DFT results

## NaS2Sc (R-3m), (10-14) face
r²SCAN results
semilocal ionisation energy: 5.41 eV
semilocal electron affinity: 3.35 eV